{"compound": "Ni(CH2CHCH2)2 adsorbate on the NiSi(111) slab with mixed Ni–Si termination and a pre-existing adlayer of 5.2 CH3 units per nm²", "system": "surface cell area 1.16 nm²", "method": "rev-vdW-DF2", "maximum Ni–C bond distance in the adsorbate [angstrom]": 2.01, "longest intra-adsorbate C-C bond length [angstrom]": 1.42}